Relaxed structures from a DFT study of Bi on Ge's site at the 90° Shockley partial in Ge (Fd-3m)

They can include metastable forms and reference structures, such as a clean host or a free molecule. Learned potentials proposed many of the starting structures, and made any amorphous part.

The defect in the dipole's cell (BiGe575, charge +1), relaxed in r2SCAN:
576
Lattice="19.6782 -19.7375 0.0104 21.9969 19.7375 -0.0297 0 0 16.0607" pbc="T T T"
Ge 20.517 -16.857 0.013
Ge 22.796 -16.016 0.013
Ge 22.7 -13.559 0.009
Ge 18.068 -12.729 0.012
Ge 24.978 -12.692 0.006
Ge 18.028 -10.261 0.007
Ge 24.949 -10.251 0.003
Ge 20.35 -9.446 0.006
Ge 20.375 -6.984 0.007
Ge 27.268 -6.995 -0.006
Ge 15.734 -6.153 0.001
Ge 22.699 -6.164 0.003
Ge 29.576 -6.196 0.017
Ge 8.61 -6.138 0.007
Ge 29.607 -3.751 0.025
Ge 15.833 -3.684 0.002
Ge 22.798 -3.703 0.003
Ge 3.832 -2.877 0.02
Ge 18.206 -2.876 0.001
Ge 25.129 -2.882 -0.007
Ge 18.518 -0.424 0.009
Ge 1.135 0.413 0.029
Ge 20.851 0.418 -0.011
Ge 7.677 2.919 -0.006
Ge 21.145 2.87 0.001
Ge 14.357 3.022 0.016
Ge 30.561 3.594 -0.015
Ge 23.49 3.702 -0.002
Ge 37.902 3.724 -0.022
Ge 16.659 3.767 0.003
Ge 30.636 6.101 0.012
Ge 16.72 6.202 0.006
Ge 23.604 6.163 -0.002
Ge 19.025 7.007 -0.002
Ge 25.945 6.976 -0.001
Ge 25.98 9.445 -0.003
Ge 12.159 9.458 -0.014
Ge 19.047 9.454 0.001
Ge 14.458 10.254 0.024
Ge 21.351 10.279 -0.008
Ge 28.312 10.264 0.007
Ge 21.317 12.735 -0.011
Ge 28.289 12.742 -0.005
Ge 16.72 13.506 -0.014
Ge 23.621 13.563 -0.012
Ge 23.527 16.023 -0.014
Ge 18.906 16.816 -0.018
Ge 3.5 -0.414 0.081
Ge 7.952 0.452 0.071
Ge 14.433 12.687 0.058
Ge 31.92 -2.989 0.155
Ge 13.924 0.644 0.274
Ge 32.478 -0.642 0.678
Ge 11.605 0.652 1.304
Ge 34.793 -0.617 1.722
Ge 11.044 3.004 1.841
Ge 12.198 -6.076 1.942
Ge 12.234 -3.571 1.875
Ge 24.332 0.404 1.937
Ge 8.719 7.069 1.937
Ge 17.069 -16.866 2.022
Ge 19.358 -16.014 2.023
Ge 19.242 -13.557 2.017
Ge 26.128 -13.525 1.998
Ge 14.552 -12.751 2.018
Ge 21.544 -12.731 2.014
Ge 14.517 -10.26 2.01
Ge 21.505 -10.274 2.011
Ge 28.378 -10.248 1.982
Ge 30.692 -9.494 2.002
Ge 9.834 -9.425 2.025
Ge 16.857 -9.444 2.019
Ge 23.807 -9.442 2.012
Ge 30.684 -7.075 2.009
Ge 16.881 -6.968 2.021
Ge 23.829 -6.992 2.01
Ge 9.843 -6.916 2.012
Ge 19.226 -6.163 2.017
Ge 26.138 -6.18 2.003
Ge 5.036 -3.687 2.034
Ge 19.326 -3.697 2.02
Ge 26.218 -3.73 2.005
Ge 35.224 -3.013 2.01
Ge 21.674 -2.874 2.009
Ge 28.529 -2.94 2.042
Ge 7.356 -2.824 2.043
Ge 14.678 -2.813 1.987
Ge 28.754 -0.486 1.957
Ge 21.96 -0.42 1.99
Ge 17.49 0.426 2.038
Ge 39.377 0.407 1.985
Ge 4.272 2.887 2.014
Ge 17.715 2.882 2.015
Ge 24.644 2.858 1.994
Bi 34.125 3.502 1.979
Ge 27.036 3.646 1.988
Ge 20.036 3.706 2.01
Ge 6.514 3.771 1.979
Ge 13.273 3.9 1.997
Ge 27.118 6.128 1.996
Ge 20.143 6.163 2.007
Ge 13.299 6.304 2.01
Ge 34.164 6.267 1.993
Ge 29.477 6.929 2.037
Ge 15.608 7.035 2.014
Ge 22.462 6.994 2.005
Ge 29.504 9.435 2.014
Ge 15.611 9.462 2.026
Ge 22.498 9.456 2.004
Ge 17.903 10.279 2.008
Ge 24.819 10.28 2.002
Ge 17.866 12.722 2.006
Ge 24.796 12.747 2
Ge 20.156 13.547 2
Ge 27.115 13.582 2.002
Ge 20.06 15.995 1.992
Ge 22.336 16.843 1.992
Ge 22.027 19.305 2.001
Ge 32.972 -6.281 2.103
Ge 15.176 -0.382 2.085
Ge 4.673 0.435 2.087
Ge 31.42 2.689 2.117
Ge 32.958 -3.855 2.164
Ge 7.087 -0.353 2.196
Ge 31.044 0.275 2.419
Ge 11.741 -0.354 3.607
Ge 35.79 0.304 3.847
Ge 11.131 -2.761 3.91
Ge 38.203 -0.457 3.942
Ge 27.647 0.37 3.947
Ge 9.89 3.856 3.861
Ge 9.874 6.279 3.921
Ge 20.526 -16.853 4.032
Ge 22.802 -16.009 4.031
Ge 15.74 -13.57 4.03
Ge 22.696 -13.559 4.023
Ge 18.062 -12.744 4.024
Ge 24.982 -12.728 4.016
Ge 11 -10.267 4.039
Ge 18.028 -10.276 4.022
Ge 24.94 -10.285 4.015
Ge 20.349 -9.457 4.02
Ge 27.232 -9.468 3.998
Ge 13.338 -9.416 4.013
Ge 20.377 -6.996 4.019
Ge 27.231 -7.042 4.01
Ge 13.352 -6.912 3.987
Ge 29.541 -6.314 4.014
Ge 22.696 -6.168 4.017
Ge 15.716 -6.124 4.028
Ge 8.681 -6.049 4.031
Ge 29.563 -3.91 4.029
Ge 36.338 -3.773 4.044
Ge 22.794 -3.711 4.014
Ge 15.788 -3.643 4.035
Ge 8.671 -3.528 4.023
Ge 3.803 -2.888 4.031
Ge 18.182 -2.861 4.03
Ge 25.116 -2.89 4.01
Ge 3.481 -0.424 4.036
Ge 25.333 -0.434 3.987
Ge 1.155 0.423 4.011
Ge 20.869 0.416 4.034
Ge 14.293 2.91 3.981
Ge 21.158 2.871 4.014
Ge 7.625 3.018 4.013
Ge 16.604 3.713 4.018
Ge 23.505 3.699 4.004
Ge 37.874 3.7 4.003
Ge 16.697 6.166 4.02
Ge 23.616 6.166 4.006
Ge 19.007 6.983 4.012
Ge 25.96 6.981 4.003
Ge 32.977 6.967 4.048
Ge 12.161 7.073 4.014
Ge 19.036 9.434 4.011
Ge 12.153 9.491 4.022
Ge 25.999 9.461 4.004
Ge 14.466 10.244 4.041
Ge 21.339 10.268 4.012
Ge 28.337 10.299 4.014
Ge 21.308 12.724 4.009
Ge 28.337 12.796 4.005
Ge 16.719 13.521 4.023
Ge 23.609 13.551 4.005
Ge 23.507 16.008 4
Ge 18.912 16.831 4
Ge 18.497 -0.408 4.086
Ge 14.034 0.449 4.063
Ge 28.115 2.807 4.051
Ge 35.602 2.761 4.142
Ge 30.629 6.091 4.08
Ge 14.449 12.665 4.076
Ge 31.794 -3.017 4.187
Ge 30.547 3.585 4.204
Ge 8.052 0.63 4.3
Ge 31.22 -0.673 4.737
Ge 10.361 0.643 5.341
Ge 28.901 -0.655 5.757
Ge 39.364 0.406 5.948
Ge 10.923 2.984 5.869
Ge 17.053 -16.866 6.05
Ge 19.348 -16.025 6.044
Ge 19.233 -13.565 6.037
Ge 26.126 -13.51 6.038
Ge 14.561 -12.732 6.035
Ge 21.536 -12.74 6.033
Ge 14.531 -10.254 6.016
Ge 21.496 -10.284 6.031
Ge 28.385 -10.26 6.001
Ge 23.799 -9.458 6.022
Ge 30.684 -9.465 6.038
Ge 9.829 -9.424 6.048
Ge 16.865 -9.442 6.027
Ge 16.892 -6.973 6.023
Ge 23.814 -7.012 6.025
Ge 30.677 -7.045 6.046
Ge 9.841 -6.923 6.038
Ge 19.233 -6.165 6.025
Ge 26.12 -6.209 6.018
Ge 12.192 -6.084 6.011
Ge 26.174 -3.774 6.022
Ge 5.018 -3.709 6.028
Ge 19.339 -3.704 6.024
Ge 12.221 -3.582 5.985
Ge 28.477 -3.033 6.01
Ge 21.685 -2.875 6.023
Ge 35.169 -2.941 6.034
Ge 7.318 -2.82 6.02
Ge 34.89 -0.477 5.962
Ge 21.976 -0.423 6.036
Ge 24.309 0.42 6.018
Ge 4.277 2.9 6.028
Ge 17.701 2.875 6.028
Ge 24.613 2.873 6.027
Ge 13.233 3.744 5.997
Ge 20.032 3.698 6.02
Ge 26.979 3.688 6.036
Ge 6.526 3.794 6.042
Ge 13.267 6.189 6.006
Ge 20.14 6.159 6.02
Ge 27.102 6.157 6.023
Ge 34.239 6.152 6.022
Ge 8.734 7.046 5.956
Ge 15.573 6.99 6.028
Ge 22.464 6.983 6.016
Ge 15.593 9.43 6.045
Ge 22.498 9.445 6.016
Ge 29.494 9.458 6.031
Ge 17.895 10.246 6.019
Ge 24.819 10.266 6.014
Ge 17.87 12.688 6.016
Ge 24.79 12.733 6.01
Ge 20.15 13.55 6.015
Ge 27.107 13.562 6.012
Ge 20.065 16.006 6.014
Ge 22.344 16.848 6.009
Ge 22.05 19.315 5.984
Ge 32.976 -6.276 6.09
Ge 32.95 -3.857 6.145
Ge 14.633 -2.811 6.068
Ge 6.806 -0.382 6.129
Ge 4.504 0.433 6.068
Ge 17.318 0.431 6.096
Ge 31.99 2.786 6.147
Ge 34.31 3.673 6.07
Ge 29.456 6.969 6.059
Ge 14.892 -0.344 6.203
Ge 32.613 0.374 6.432
Ge 10.23 -0.387 7.619
Ge 10.852 -2.799 7.916
Ge 27.937 0.34 7.855
Ge 36.043 0.375 7.925
Ge 9.893 3.844 7.91
Ge 22.8 -16.015 8.046
Ge 15.744 -13.563 8.046
Ge 22.701 -13.558 8.04
Ge 18.061 -12.734 8.045
Ge 24.979 -12.692 8.037
Ge 11.008 -10.289 8.047
Ge 18.025 -10.267 8.04
Ge 24.95 -10.25 8.034
Ge 13.345 -9.449 8.026
Ge 20.347 -9.448 8.038
Ge 27.251 -9.434 8.009
Ge 13.378 -6.96 8.001
Ge 20.374 -6.986 8.038
Ge 27.268 -6.995 8.025
Ge 15.732 -6.156 8.033
Ge 22.699 -6.164 8.034
Ge 29.575 -6.196 8.048
Ge 8.609 -6.135 8.043
Ge 36.327 -3.805 8.015
Ge 8.528 -3.661 8.029
Ge 15.833 -3.687 8.033
Ge 22.8 -3.703 8.035
Ge 18.204 -2.878 8.032
Ge 25.132 -2.88 8.027
Ge 18.517 -0.425 8.04
Ge 25.511 -0.436 7.96
Ge 38.347 -0.44 7.986
Ge 20.85 0.418 8.021
Ge 28.199 2.808 7.987
Ge 7.678 2.919 8.024
Ge 21.142 2.87 8.034
Ge 14.356 3.022 8.046
Ge 23.486 3.702 8.035
Ge 37.837 3.708 8.028
Ge 16.658 3.767 8.033
Ge 30.648 6.089 8.044
Ge 16.719 6.202 8.036
Ge 23.604 6.163 8.03
Ge 9.867 6.264 7.965
Ge 32.995 6.941 8.023
Ge 12.165 7.037 8.008
Ge 19.024 7.007 8.028
Ge 25.945 6.976 8.033
Ge 25.979 9.445 8.029
Ge 12.159 9.457 8.017
Ge 19.046 9.454 8.03
Ge 21.35 10.28 8.023
Ge 28.312 10.263 8.041
Ge 21.317 12.736 8.022
Ge 28.289 12.742 8.026
Ge 16.722 13.499 8.016
Ge 23.62 13.563 8.019
Ge 23.527 16.023 8.018
Ge 18.897 16.829 8.015
Ge 20.522 -16.856 8.051
Ge 29.607 -3.751 8.057
Ge 3.832 -2.877 8.051
Ge 3.501 -0.414 8.113
Ge 1.136 0.414 8.063
Ge 7.953 0.452 8.101
Ge 35.536 2.815 8.053
Ge 30.613 3.585 8.072
Ge 14.458 10.252 8.054
Ge 14.433 12.684 8.088
Ge 31.918 -2.992 8.184
Ge 13.924 0.644 8.304
Ge 32.481 -0.651 8.714
Ge 11.605 0.652 9.334
Ge 34.793 -0.639 9.75
Ge 12.233 -3.573 9.905
Ge 11.044 3.004 9.871
Ge 19.243 -13.556 10.048
Ge 26.129 -13.525 10.028
Ge 14.508 -12.792 10.048
Ge 21.544 -12.729 10.045
Ge 14.504 -10.294 10.04
Ge 21.506 -10.272 10.041
Ge 28.378 -10.249 10.012
Ge 16.843 -9.461 10.049
Ge 30.691 -9.496 10.032
Ge 23.809 -9.438 10.042
Ge 30.682 -7.078 10.039
Ge 23.834 -6.987 10.041
Ge 9.844 -6.921 10.042
Ge 19.221 -6.169 10.047
Ge 26.143 -6.171 10.034
Ge 12.197 -6.078 9.973
Ge 26.233 -3.718 10.036
Ge 35.221 -3.027 10.039
Ge 21.673 -2.875 10.04
Ge 14.677 -2.814 10.017
Ge 28.802 -0.454 9.991
Ge 21.961 -0.421 10.021
Ge 24.333 0.405 9.968
Ge 39.373 0.417 10.016
Ge 4.278 2.887 10.044
Ge 17.712 2.882 10.046
Ge 24.65 2.858 10.024
Ge 34.169 3.533 10.026
Ge 27.046 3.645 10.019
Ge 20.031 3.707 10.041
Ge 6.519 3.771 10.009
Ge 13.272 3.9 10.027
Ge 27.124 6.127 10.026
Ge 34.163 6.055 10.022
Ge 20.141 6.164 10.037
Ge 13.299 6.304 10.041
Ge 15.608 7.035 10.045
Ge 22.461 6.995 10.035
Ge 8.719 7.068 9.967
Ge 29.506 9.428 10.044
Ge 22.497 9.456 10.034
Ge 17.904 10.277 10.039
Ge 24.818 10.281 10.032
Ge 17.867 12.718 10.037
Ge 24.795 12.747 10.03
Ge 20.153 13.552 10.03
Ge 27.114 13.582 10.033
Ge 20.055 16.002 10.022
Ge 22.332 16.845 10.022
Ge 22.022 19.307 10.032
Ge 17.059 -16.856 10.051
Ge 19.352 -16.013 10.053
Ge 9.836 -9.432 10.055
Ge 16.876 -6.981 10.052
Ge 32.969 -6.285 10.133
Ge 5.036 -3.687 10.064
Ge 19.325 -3.701 10.051
Ge 28.545 -2.916 10.073
Ge 7.356 -2.821 10.073
Ge 15.175 -0.383 10.115
Ge 4.676 0.436 10.118
Ge 17.488 0.426 10.069
Ge 31.709 2.757 10.143
Ge 29.486 6.923 10.067
Ge 15.611 9.461 10.056
Ge 32.955 -3.862 10.193
Ge 7.088 -0.352 10.226
Ge 31.097 0.349 10.444
Ge 11.74 -0.353 11.637
Ge 35.761 0.344 11.85
Ge 11.13 -2.761 11.939
Ge 9.891 3.856 11.892
Ge 15.736 -13.583 12.046
Ge 24.983 -12.726 12.046
Ge 24.941 -10.283 12.045
Ge 20.347 -9.459 12.049
Ge 27.233 -9.466 12.028
Ge 13.335 -9.423 12.037
Ge 20.377 -6.997 12.048
Ge 27.233 -7.04 12.039
Ge 13.351 -6.918 12.015
Ge 29.543 -6.31 12.043
Ge 22.696 -6.167 12.047
Ge 22.798 -3.71 12.043
Ge 25.12 -2.887 12.038
Ge 25.342 -0.43 12.014
Ge 38.179 -0.444 11.963
Ge 1.157 0.423 12.037
Ge 27.657 0.378 11.968
Ge 35.497 2.818 11.984
Ge 14.292 2.91 12.012
Ge 21.155 2.871 12.042
Ge 7.626 3.018 12.045
Ge 16.603 3.713 12.049
Ge 23.501 3.699 12.028
Ge 37.819 3.686 12.015
Ge 23.616 6.166 12.035
Ge 9.874 6.278 11.951
Ge 32.995 6.93 12.037
Ge 19.006 6.984 12.044
Ge 25.961 6.982 12.029
Ge 12.161 7.072 12.045
Ge 19.036 9.434 12.042
Ge 25.999 9.461 12.033
Ge 21.339 10.268 12.042
Ge 28.336 10.298 12.04
Ge 21.307 12.724 12.037
Ge 28.337 12.795 12.034
Ge 23.609 13.552 12.035
Ge 23.507 16.009 12.028
Ge 18.903 16.842 12.028
Ge 20.533 -16.852 12.053
Ge 22.807 -16.007 12.058
Ge 22.697 -13.558 12.052
Ge 18.056 -12.748 12.051
Ge 11.007 -10.296 12.056
Ge 18.025 -10.281 12.05
Ge 15.714 -6.127 12.056
Ge 8.68 -6.047 12.057
Ge 29.567 -3.906 12.056
Ge 36.338 -3.782 12.069
Ge 15.787 -3.646 12.064
Ge 8.67 -3.527 12.052
Ge 3.802 -2.888 12.06
Ge 18.181 -2.862 12.059
Ge 3.482 -0.424 12.065
Ge 18.496 -0.409 12.116
Ge 14.034 0.449 12.094
Ge 20.867 0.416 12.063
Ge 28.154 2.809 12.065
Ge 30.642 6.082 12.109
Ge 16.696 6.166 12.051
Ge 12.153 9.49 12.052
Ge 14.466 10.243 12.072
Ge 14.449 12.664 12.107
Ge 16.72 13.515 12.053
Ge 31.796 -3.01 12.213
Ge 30.601 3.576 12.174
Ge 8.052 0.63 12.33
Ge 31.23 -0.659 12.748
Ge 10.361 0.642 13.372
Ge 28.909 -0.651 13.777
Ge 10.923 2.984 13.901
Ge 17.057 -16.866 14.041
Ge 14.562 -12.732 14.049
Ge 14.531 -10.253 14.041
Ge 28.385 -10.26 14.03
Ge 26.121 -6.207 14.047
Ge 12.192 -6.084 14.038
Ge 12.221 -3.582 14.014
Ge 28.48 -3.028 14.037
Ge 7.318 -2.82 14.049
Ge 34.885 -0.48 13.963
Ge 24.309 0.42 14.041
Ge 39.364 0.404 13.965
Ge 24.614 2.873 14.046
Ge 13.233 3.744 14.029
Ge 20.032 3.698 14.049
Ge 26.979 3.688 14.035
Ge 34.308 3.673 14.004
Ge 13.267 6.189 14.037
Ge 20.14 6.159 14.05
Ge 27.101 6.157 14.049
Ge 34.24 6.153 14.036
Ge 8.734 7.046 13.986
Ge 22.464 6.983 14.045
Ge 22.498 9.445 14.045
Ge 24.819 10.266 14.043
Ge 17.87 12.689 14.048
Ge 24.79 12.733 14.039
Ge 20.151 13.549 14.042
Ge 27.107 13.562 14.04
Ge 20.065 16.005 14.035
Ge 22.344 16.848 14.037
Ge 22.05 19.315 14.008
Ge 19.351 -16.024 14.057
Ge 19.233 -13.565 14.061
Ge 26.126 -13.51 14.069
Ge 21.537 -12.739 14.062
Ge 21.496 -10.283 14.059
Ge 23.799 -9.457 14.052
Ge 30.684 -9.465 14.068
Ge 9.829 -9.424 14.055
Ge 16.865 -9.442 14.054
Ge 16.892 -6.973 14.052
Ge 23.816 -7.01 14.055
Ge 30.677 -7.045 14.075
Ge 9.841 -6.923 14.06
Ge 32.975 -6.274 14.12
Ge 19.233 -6.165 14.054
Ge 26.177 -3.772 14.05
Ge 5.018 -3.709 14.057
Ge 19.339 -3.704 14.053
Ge 21.685 -2.875 14.051
Ge 35.167 -2.943 14.051
Ge 14.633 -2.811 14.097
Ge 21.976 -0.423 14.063
Ge 4.504 0.433 14.097
Ge 17.318 0.431 14.125
Ge 4.277 2.9 14.057
Ge 17.701 2.875 14.058
Ge 6.526 3.794 14.073
Ge 15.573 6.99 14.059
Ge 29.456 6.969 14.075
Ge 15.593 9.43 14.076
Ge 29.494 9.458 14.057
Ge 17.895 10.247 14.051
Ge 32.947 -3.854 14.173
Ge 6.806 -0.382 14.159
Ge 14.892 -0.344 14.233
Ge 31.99 2.786 14.159
Ge 32.612 0.377 14.459
Ge 10.23 -0.387 15.65
Ge 10.852 -2.799 15.946
Ge 27.929 0.334 15.874
Ge 36.065 0.32 15.923
Ge 35.66 2.756 15.876
Ge 9.892 3.844 15.942
Ge 13.348 -9.442 16.05
Ge 27.251 -9.434 16.038
Ge 13.379 -6.954 16.029
Ge 36.325 -3.795 16.041
Ge 38.372 -0.459 16.008
Ge 25.505 -0.438 15.986
Ge 28.161 2.805 16
Ge 9.867 6.265 15.995
Ge 12.165 7.038 16.039
Ge 32.977 6.978 16.012
Ge 15.748 -13.55 16.061
Ge 11.001 -10.26 16.064
Ge 8.529 -3.662 16.058
